{"compound": "LiPrGe2", "space_group": "Pnma", "method": "r2SCAN", "plasma frequency [eV]": 2.46, "rms Fermi velocity [×10⁵ m/s]": 4.29, "resistivity times mean free path [×10⁻¹⁶ Ω m²]": 36.9, "lowest plasma frequency [eV]": 1.84, "highest plasma frequency [eV]": 3.24, "resistivity times mean free path along best axis [×10⁻¹⁶ Ω m²]": 23.8}
{"compound": "YZn₂Al intermetallic", "space_group": "Cmcm, orthorhombic", "method": "r2SCAN", "plasma frequency [eV]": 4.54, "rms Fermi velocity [×10⁵ m/s]": 5.74, "resistivity times mean free path [×10⁻¹⁶ Ω m²]": 14.8, "lowest plasma frequency [eV]": 4.40, "highest plasma frequency [eV]": 4.79, "resistivity times mean free path along best axis [×10⁻¹⁶ Ω m²]": 12.2}
{"compound": "BaSrCu intermetallic", "space_group": "Pm, monoclinic", "method": "r2SCAN+rVV10", "plasma frequency [eV]": 1.72, "rms Fermi velocity [×10⁵ m/s]": 2.97, "resistivity times mean free path [×10⁻¹⁶ Ω m²]": 54.3, "lowest plasma frequency [eV]": 1.56, "highest plasma frequency [eV]": 1.79, "resistivity times mean free path along best axis [×10⁻¹⁶ Ω m²]": 49.1}
{"compound": "MnNi₄Zn₇ intermetallic", "space_group": "P1̄, triclinic", "method": "r2SCAN", "plasma frequency [eV]": 3.62, "rms Fermi velocity [×10⁵ m/s]": 3.68, "resistivity times mean free path [×10⁻¹⁶ Ω m²]": 15.0, "lowest plasma frequency [eV]": 3.30, "highest plasma frequency [eV]": 3.92, "resistivity times mean free path along best axis [×10⁻¹⁶ Ω m²]": 12.9}
{"compound": "lanthanum copper arsenide (LaCuAs₂)", "space_group": "I4/mmm, tetragonal", "method": "r2SCAN", "plasma frequency [eV]": 4.83, "rms Fermi velocity [×10⁵ m/s]": 9.61, "resistivity times mean free path [×10⁻¹⁶ Ω m²]": 22.5, "lowest plasma frequency [eV]": 0.89, "highest plasma frequency [eV]": 5.89, "resistivity times mean free path along best axis [×10⁻¹⁶ Ω m²]": 15.2}
{"compound": "Ba₃Mg₂Sn₉ intermetallic", "space_group": "Immm, orthorhombic", "method": "r2SCAN", "plasma frequency [eV]": 3.23, "rms Fermi velocity [×10⁵ m/s]": 6.04, "resistivity times mean free path [×10⁻¹⁶ Ω m²]": 31.6, "lowest plasma frequency [eV]": 2.36, "highest plasma frequency [eV]": 4.49, "resistivity times mean free path along best axis [×10⁻¹⁶ Ω m²]": 18.8}
{"compound": "titanium vanadium boride (TiV₃B₄)", "space_group": "Pmm2, orthorhombic", "method": "r2SCAN", "plasma frequency [eV]": 3.43, "rms Fermi velocity [×10⁵ m/s]": 3.75, "resistivity times mean free path [×10⁻¹⁶ Ω m²]": 16.5, "lowest plasma frequency [eV]": 2.91, "highest plasma frequency [eV]": 4.05, "resistivity times mean free path along best axis [×10⁻¹⁶ Ω m²]": 12.4}
{"compound": "manganese (Mn)", "space_group": "P4₁32, cubic", "method": "r2SCAN", "plasma frequency [eV]": 0.86, "rms Fermi velocity [×10⁵ m/s]": 1.24, "resistivity times mean free path [×10⁻¹⁶ Ω m²]": 88.2}
{"compound": "YPtZn11", "space_group": "C2/m", "method": "r2SCAN", "plasma frequency [eV]": 5.18, "rms Fermi velocity [×10⁵ m/s]": 7.03, "resistivity times mean free path [×10⁻¹⁶ Ω m²]": 13.7, "lowest plasma frequency [eV]": 4.67, "highest plasma frequency [eV]": 5.63, "resistivity times mean free path along best axis [×10⁻¹⁶ Ω m²]": 12.1}
{"compound": "niobium ruthenium boride (Nb₂RuB₂)", "space_group": "P4/mbm, tetragonal", "method": "r2SCAN", "plasma frequency [eV]": 4.30, "rms Fermi velocity [×10⁵ m/s]": 4.16, "resistivity times mean free path [×10⁻¹⁶ Ω m²]": 12.0, "lowest plasma frequency [eV]": 3.94, "highest plasma frequency [eV]": 4.95, "resistivity times mean free path along best axis [×10⁻¹⁶ Ω m²]": 8.61}
{"compound": "Ba₃Ca₄ intermetallic", "space_group": "I4/mmm, tetragonal", "method": "r2SCAN", "plasma frequency [eV]": 1.75, "rms Fermi velocity [×10⁵ m/s]": 2.95, "resistivity times mean free path [×10⁻¹⁶ Ω m²]": 51.8, "lowest plasma frequency [eV]": 1.61, "highest plasma frequency [eV]": 1.99, "resistivity times mean free path along best axis [×10⁻¹⁶ Ω m²]": 41.0}
{"compound": "V₄Mo₃Cr₂ intermetallic", "space_group": "C2/m, monoclinic", "method": "r2SCAN", "plasma frequency [eV]": 5.72, "rms Fermi velocity [×10⁵ m/s]": 5.08, "resistivity times mean free path [×10⁻¹⁶ Ω m²]": 8.20, "lowest plasma frequency [eV]": 5.39, "highest plasma frequency [eV]": 6.06, "resistivity times mean free path along best axis [×10⁻¹⁶ Ω m²]": 7.36}